| Crystal | Symmetry | Method | Atomic volume [Å³/atom] |
|---|---|---|---|
| V2Ba2O7 | C2/m | HSE | 18.5 |